Computed values

Formula & Symmetry & Case & Method & Mean NN distance [angstrom] & Film thickness (nucleus to nucleus) [angstrom] & Minimum distance between any two atoms [angstrom] \\
\hline
Al$_2$AsGaSb$_2$ & #44 & (100)-oriented surface, 8.6-Å-thick slab & r2SCAN meta-GGA & 2.515 & 7.063 & 2.420 \\
Ti2GaAl & Pmmm & (110) surface, 6.9 Å film & GGA-PBE & 2.768 & 4.853 & 2.736 \\
delta′-NNb & - & (10$\bar{1}$0)-oriented surface, 10.2-Å-thick slab & r2SCAN meta-GGA & 2.170 & 9.056 & 2.136 \\
RhGe & Pnma & (100) surface, 5.7 Å film & GGA-PBEsol & 2.427 & 4.837 & 2.417 \\